First-principles data

compound  symmetry  method  result
Cu2Mg3Sc2  Cmmm, No. 65  r2SCAN  mean net atomic charge of Sc from Bader analysis 1.42 e; mean net atomic charge of Mg from Bader analysis 0.20 e; mean net atomic charge of Cu from Bader analysis -1.73 e
PtSrN  P42/mmc, No. 131  r2SCAN  mean net atomic charge of Sr from Bader analysis 1.48 e; mean net atomic charge of Pt from Bader analysis -0.19 e; mean net atomic charge of N from Bader analysis -1.29 e
Pt12Mn3Mo  P4/mmm, No. 123  r2SCAN  mean net atomic charge of Mo from Bader analysis 1.29 e; mean net atomic charge of Mn from Bader analysis 1.12 e; mean net atomic charge of Pt from Bader analysis -0.39 e
Ag2PdSc3  P4/mmm, No. 123  r2SCAN  mean net atomic charge of Sc from Bader analysis 1.57 e; mean net atomic charge of Pd from Bader analysis -1.74 e; mean net atomic charge of Ag from Bader analysis -1.48 e
Cu2Pt3Ti2  C2/m, No. 12  r2SCAN  mean net atomic charge of Ti from Bader analysis 1.61 e; mean net atomic charge of Pt from Bader analysis -1.07 e; mean net atomic charge of Cu from Bader analysis 0.00 e
anti-ThCr2Si2-type BiHo2O2  -  r2SCAN  mean net atomic charge of Ho from Bader analysis 2.02 e; mean net atomic charge of Bi from Bader analysis -1.23 e; mean net atomic charge of O from Bader analysis -1.41 e
ZnAu6AgSr2  C2/m, No. 12  r2SCAN  mean net atomic charge of Sr from Bader analysis 1.51 e; mean net atomic charge of Ag from Bader analysis -0.02 e; mean net atomic charge of Au from Bader analysis -0.58 e; mean net atomic charge of Zn from Bader analysis 0.49 e
CaPt2Au3  P6/mmm  r2SCAN  mean net atomic charge of Ca from Bader analysis 1.52 e; mean net atomic charge of Pt from Bader analysis -0.45 e; mean net atomic charge of Au from Bader analysis -0.21 e
SrLa6In5  Immm  r2SCAN  mean net atomic charge of Sr from Bader analysis 1.10 e; mean net atomic charge of La from Bader analysis 1.05 e; mean net atomic charge of In from Bader analysis -1.48 e
Cs3KTl2Br6  C2/m  r2SCAN+rVV10  mean net atomic charge of Cs from Bader analysis 0.83 e; mean net atomic charge of K from Bader analysis 0.85 e; mean net atomic charge of Tl from Bader analysis 0.67 e; mean net atomic charge of Br from Bader analysis -0.78 e
Gd5O10Te2Br3  C2/m, No. 12  r2SCAN  mean net atomic charge of Gd from Bader analysis 2.17 e; mean net atomic charge of Te from Bader analysis 2.33 e; mean net atomic charge of Br from Bader analysis -0.73 e; mean net atomic charge of O from Bader analysis -1.33 e
Bi3Ti2Zr3  P63/mcm, No. 193  r2SCAN  mean net atomic charge of Zr from Bader analysis 0.95 e; mean net atomic charge of Ti from Bader analysis 0.91 e; mean net atomic charge of Bi from Bader analysis -1.55 e
AgTi4Se8  R-3m  r2SCAN  mean net atomic charge of Ag from Bader analysis 0.49 e; mean net atomic charge of Ti from Bader analysis 1.70 e; mean net atomic charge of Se from Bader analysis -0.91 e
GaIrLa2  P21/m, No. 11  r2SCAN  mean net atomic charge of La from Bader analysis 1.29 e; mean net atomic charge of Ir from Bader analysis -1.81 e; mean net atomic charge of Ga from Bader analysis -0.76 e
SnRh2Y3  P4/mmm, No. 123  r2SCAN  mean net atomic charge of Y from Bader analysis 1.57 e; mean net atomic charge of Rh from Bader analysis -1.74 e; mean net atomic charge of Sn from Bader analysis -1.23 e
NiCa2C2  C2/c, No. 15  r2SCAN  mean net atomic charge of Ca from Bader analysis 1.36 e; mean net atomic charge of Ni from Bader analysis -0.60 e; mean net atomic charge of C from Bader analysis -1.05 e